formula & space group & functional & remark & result \\
\hline
monoclinic SnBr4·5H2O & C2/c, no. 15 & r²SCAN+rVV10 & - & band-gap shift per unit pressure 35.4 meV/GPa; calculated band-gap deformation potential dE_g/d ln V -0.63 eV; calculated hydrostatic deformation potential of the lowest direct gap (dE/d ln V) -0.63 eV; hydrostatic bulk modulus 17.7 GPa \\
bischofite (MgCl2·6H2O) & - & r²SCAN+rVV10 & - & band-gap shift per unit pressure 118 meV/GPa; calculated band-gap deformation potential dE_g/d ln V -2.86 eV; calculated hydrostatic deformation potential of the lowest direct gap (dE/d ln V) -2.81 eV; hydrostatic bulk modulus 24.2 GPa \\
orthorhombic Ba2TmInSe5 & Cmc21, no. 36 & r²SCAN+rVV10 & 4f levels left out & band-gap shift per unit pressure -18.5 meV/GPa; calculated band-gap deformation potential dE_g/d ln V 0.75 eV; calculated hydrostatic deformation potential of the lowest direct gap (dE/d ln V) 0.75 eV; hydrostatic bulk modulus 40.3 GPa \\
rhombohedral Ba4ScRu3O12 & R-3m, no. 166 & r2SCAN meta-GGA & - & band-gap shift per unit pressure -2.2 meV/GPa; calculated band-gap deformation potential dE_g/d ln V 0.27 eV; calculated hydrostatic deformation potential of the lowest direct gap (dE/d ln V) 0.27 eV; relative change in magnetic moment per unit volumetric strain, (dM/M)/(dV/V) 0.76; hydrostatic bulk modulus 124 GPa \\
tetragonal LuBi2O4Br & P4/mmm, no. 123 & r2SCAN meta-GGA & - & band-gap shift per unit pressure -34.8 meV/GPa; calculated band-gap deformation potential dE_g/d ln V 2.39 eV; calculated hydrostatic deformation potential of the lowest direct gap (dE/d ln V) 1.81 eV; hydrostatic bulk modulus 68.6 GPa \\
rhombohedral MgB9N & R-3m, no. 166 & r2SCAN meta-GGA & - & band-gap shift per unit pressure -4.2 meV/GPa; calculated band-gap deformation potential dE_g/d ln V 0.91 eV; calculated hydrostatic deformation potential of the lowest direct gap (dE/d ln V) 0.79 eV; hydrostatic bulk modulus 215 GPa \\
MgCdS2 & Cm & r2SCAN meta-GGA & - & band-gap shift per unit pressure 55.7 meV/GPa; calculated band-gap deformation potential dE_g/d ln V -3.34 eV; calculated hydrostatic deformation potential of the lowest direct gap (dE/d ln V) -3.34 eV; hydrostatic bulk modulus 60.0 GPa \\
monoclinic Tb(SO4)F·H2O & P21/c, no. 14 & r2SCAN meta-GGA & 4f levels left out & band-gap shift per unit pressure 56.2 meV/GPa; calculated band-gap deformation potential dE_g/d ln V -3.52 eV; calculated hydrostatic deformation potential of the lowest direct gap (dE/d ln V) -3.52 eV; hydrostatic bulk modulus 62.7 GPa \\